Simulation summary

| crystal | space group | system | functional | remark | result |
|---|---|---|---|---|---|
| unsupported 6-cation-layer slab model of the rutile (P42/mnm) TiO2 (101) surface | - | cell: 2×1, cell area: 50 Å², HF uptake: 2 per face per cell | r2SCAN+rVV10 | not checked against measurements; sensitive to the arrangement of H; the k-mesh can miss a band edge | energy from the valence band maximum to the vacuum level (average of both surfaces) 7.80 eV; electron affinity averaged over both surfaces 5.34 eV; calculated band-gap energy (counting any surface states) 2.5 eV |
| the reaction Ir(CH2CHCH2)2* → Ir(CH2CHCH2)* + CH2CHCH2* on Ir(111) | - | - | harmonic transition-state theory on rev-vdW-DF2 | this method missed its lab check on barriers; the saddle is mainly another motion than the bond's breaking | log10 k_fwd (s⁻¹) at 200 °C 7.2; log10 k_fwd (s⁻¹) at 300 °C 8.2; log10 k_fwd (s⁻¹) at 400 °C 8.9; common logarithm of the rate constant of the back reaction in s⁻¹ per site, at 300 °C and unit coverages 5.4 |
| monoclinic HfO2 | P21/c | Ru on Hf's site, charge 0, spin 1, about C1 symmetry, nucleus: Ru with 6 O at 1.92 to 2.19 Å, part of the defect and with the most spin | PBEsol on HSE06 geometries | - | net unpaired spin inside the atomic Voronoi polyhedron 1.427 electrons |
| bare (110) face of molybdenum | - | reaction SiMe3(NMe2) → C5H14NSi* + H* (by C-H scission; SiMe3(NMe2) = (dimethylamino)trimethylsilane), surface cell area 1.12 nm², p = 10 Pa | transition-state theory on rev-vdW-DF2//r2SCAN+rVV10 | this method missed its lab check on sticking probabilities; assumes that the H is carried off | base-10 logarithm of the per-site net rate in s⁻¹ at 150 °C, assuming no competing reactions 4.4; base-10 logarithm of the per-site net rate in s⁻¹ at 250 °C, assuming no competing reactions 4.3; base-10 logarithm of the per-site net rate in s⁻¹ at 350 °C, assuming no competing reactions 3.8; base-10 logarithm of the per-site net rate in s⁻¹ at 450 °C, assuming no competing reactions 3.1 |